PBE0-D3(BJ)/SMD//B3LYP-D4 with no outer waters run on the aqueous conversion of [Co(C2HO4)(H2O)5]²⁺ (octahedral, singlet, ligand bound by 1 carboxyl O, protonated at carboxyl O) to [Co(C2HO4)(H2O)4]²⁺ (octahedral, quintet, ligand bound by 2 carboxyl O, protonated at carboxyl O), balanced by liquid water; ligand, in any protonation state: oxalate (remark: not checked against measurements) finished: standard-state Gibbs free energy change (25 °C) = 6.1 kJ/mol
ωB97M-V/SMD//B3LYP-D4 with no outer waters run on aqueous conversion of [Mn(C2H3O2)(OH)(H2O)4] (distorted octahedral, sextet, ligand bound by 1 carboxyl O) to [Mn(C2H3O2)(OH)(H2O)3] (trigonal bipyramidal, sextet, ligand bound by 1 carboxyl O), balanced by liquid water; ligand, in any protonation state: acetate (remark: not checked against measurements) finished: standard-state Gibbs free energy change (25 °C) = -9.2 kJ/mol
LC-ωPBE-D3(BJ)/SMD//B3LYP-D4 with no outer waters run on the aqueous conversion of [Mo(C4H4O6)(H2O)3]⁺ (octahedral, quartet, ligand bound by 1 alcohol OH and 2 carboxyl O, protonated at alcohol O and coordinated alcohol O) to [Mo(C4H4O6)(H2O)4]⁺ (octahedral, quartet, ligand bound by 1 alcohol O and 1 carboxyl O, protonated at alcohol O and carboxyl O), balanced by liquid water; ligand, in any protonation state: L-tartrate (remark: not checked against measurements) finished: standard-state Gibbs free energy change (25 °C) = 10.4 kJ/mol
PBE0-D3(BJ)/SMD//B3LYP-D4 with no outer waters run on aqueous conversion of [Ba(C6H5O2)(H2O)8]⁺ (capped square antiprismatic, singlet, ligand bound by 1 phenolic O, protonated at phenolic O) to [Ba(C6H5O2)(H2O)6]⁺ (pentagonal bipyramidal, singlet, ligand bound by 1 phenolic O, protonated at phenolic O), balanced by liquid water; ligand, in any protonation state: catecholate (remark: not checked against measurements) finished: standard-state Gibbs free energy change (25 °C) = -6.4 kJ/mol
ωB97M-V/SMD//B3LYP-D4 with 12 explicit outer waters and a learned potential's vibrations run on aqueous conversion of [Mg(C6H5O2)(H2O)4]⁺ (octahedral, singlet, ligand bound by 1 phenolic O and 1 phenolic OH, protonated at coordinated phenolic O) to [Mg(C6H5O2)(H2O)5]⁺ (octahedral, singlet, ligand bound by 1 phenolic O, protonated at phenolic O), balanced by liquid water; ligand, in any protonation state: catecholate (remark: not checked against measurements; unsure by about 10 kJ/mol) finished: standard-state Gibbs free energy change (25 °C) = 8.0 kJ/mol
ωB97M-V/SMD//B3LYP-D4 with no outer waters run on the aqueous conversion of [Ce(C6H5O7)(OH)(H2O)4]⁻ (distorted dodecahedral, doublet, ligand bound by 1 alcohol OH and 2 carboxyl O, protonated at coordinated alcohol O) to [Ce(C6H5O7)(OH)(H2O)2]⁻ (octahedral, doublet, ligand bound by 1 alcohol OH and 2 carboxyl O, protonated at coordinated alcohol O), balanced by liquid water; ligand, in any protonation state: citrate (remark: not checked against measurements) finished: standard-state Gibbs free energy change (25 °C) = -0.4 kJ/mol
r2SCAN-D4/SMD//B3LYP-D4 with no outer waters run on the aqueous conversion of [Ce(C2H6O7P2)(OH)(H2O)5]⁺ (dodecahedral, singlet, ligand bound by 2 phosphoryl O, protonated at alcohol O and phosphoryl O ×2) to [Ce(C2H6O7P2)(OH)(H2O)4]⁺ (capped trigonal prismatic, singlet, ligand bound by 2 phosphoryl O, protonated at alcohol O and phosphoryl O ×2), balanced by liquid water; ligand, in any protonation state: 1-hydroxyethane-1,1-diphosphonate (remark: not checked against measurements) finished: standard-state Gibbs free energy change (25 °C) = 12.2 kJ/mol
PBE0-D3(BJ)/SMD//B3LYP-D4 with no outer waters run on aqueous conversion of [Ca(NO3)(OH)(H2O)5] (distorted pentagonal bipyramidal, singlet, ligand bound by 1 O) to [Ca(NO3)(OH)(H2O)4] (capped trigonal prismatic, singlet, ligand bound by 2 O), balanced by liquid water; ligand, in any protonation state: nitrate (remark: not checked against measurements) finished: standard-state Gibbs free energy change (25 °C) = 0.0 kJ/mol
ωB97M-V/SMD//B3LYP-D4 with no outer waters run on aqueous conversion of [CoI2(H2O)4] (octahedral, quartet) to [CoI2(H2O)3] (trigonal bipyramidal, quartet), balanced with H2O(l) (remark: not checked against measurements) finished: standard-state Gibbs free energy change (25 °C) = 2.9 kJ/mol
LC-ωPBE-D3(BJ)/SMD//B3LYP-D4 with no outer waters run on aqueous conversion of [Cu(H2PO4)2(H2O)]⁻ (trigonal planar, singlet, ligand bound by 2 phosphoryl O, protonated at phosphoryl O ×4) to [Cu(H2PO4)2]⁻ (linear, singlet, ligand bound by 2 phosphoryl O, protonated at phosphoryl O ×4), balanced by liquid water; ligand, in any protonation state: phosphate (remark: not checked against measurements) finished: standard-state Gibbs free energy change (25 °C) = 2.8 kJ/mol
LC-ωPBE-D3(BJ)/SMD//B3LYP-D4 with no outer waters run on aqueous conversion of [Bi(HSO4)(H2O)7]²⁺ (dodecahedral, singlet, ligand bound by 1 sulfuryl O, protonated at sulfuryl O) to [Bi(HSO4)(H2O)6]²⁺ (square antiprismatic, singlet, ligand bound by 2 sulfuryl O, protonated at sulfuryl O), balanced by liquid water; ligand, in any protonation state: sulfate (remark: not checked against measurements) finished: standard-state Gibbs free energy change (25 °C) = 4.2 kJ/mol
ωB97M-V/SMD//B3LYP-D4 with 12 explicit outer waters and a learned potential's vibrations run on aqueous conversion of [Hf(C2H2O3)(H2O)6]²⁺ (dodecahedral, singlet, ligand bound by 1 alcohol O and 1 carboxyl O) to [Hf(C2H3O3)(OH)(H2O)5]²⁺ (dodecahedral, singlet, ligand bound by 1 alcohol OH and 1 carboxyl O, protonated at coordinated alcohol O), balanced by liquid water; ligand, in any protonation state: glycolate (remark: not checked against measurements; unsure by about 10 kJ/mol) finished: standard-state Gibbs free energy change (25 °C) = 5.0 kJ/mol
ωB97M-V/SMD//B3LYP-D4 with no outer waters run on the aqueous conversion of [Sb(O2)(OH)5]²⁻ (octahedral, singlet, ligand bound by 1 O) to [SbO(HO2)(OH)4]²⁻ (octahedral, singlet, ligand bound by 1 O, protonated at O), balanced by liquid water; ligand, in any protonation state: peroxide (remark: not checked against measurements) finished: standard-state Gibbs free energy change (25 °C) = -0.7 kJ/mol
ωB97M-V/SMD//B3LYP-D4 with 12 explicit outer waters and a learned potential's vibrations run on aqueous conversion of [Cu(C6H5O)(H2O)2] (T-shaped, singlet, ligand bound by 1 phenolic O) to [Cu(C6H5O)(H2O)] (linear, singlet, ligand bound by 1 phenolic O), balanced by liquid water; ligand, in any protonation state: phenolate (remark: not checked against measurements; unsure by about 10 kJ/mol) finished: standard-state Gibbs free energy change (25 °C) = 1.0 kJ/mol
ωB97M-V/SMD//B3LYP-D4 with no outer waters run on aqueous conversion of [Hf(H2P2O7)(OH)2(H2O)4] (capped trigonal prismatic, singlet, ligand bound by 1 phosphoryl O, protonated at phosphoryl O ×2) to [Hf(H2P2O7)(OH)2(H2O)3] (pentagonal bipyramidal, singlet, ligand bound by 2 phosphoryl O, protonated at phosphoryl O ×2), balanced by liquid water; ligand, in any protonation state: pyrophosphate (remark: not checked against measurements) finished: standard-state Gibbs free energy change (25 °C) = -11.5 kJ/mol
ωB97M-V/SMD//B3LYP-D4 with 12 explicit outer waters and a learned potential's vibrations run on aqueous conversion of [Y(C2H4NO2)(OH)(H2O)5]⁺ (square antiprismatic, singlet, ligand bound by 1 amine N and 1 carboxyl O) to [Y(C2H4NO2)(OH)(H2O)6]⁺ (square antiprismatic, singlet, ligand bound by 1 carboxyl O), balanced by liquid water; ligand, in any protonation state: glycinate (remark: not checked against measurements; unsure by about 10 kJ/mol) finished: standard-state Gibbs free energy change (25 °C) = 9.0 kJ/mol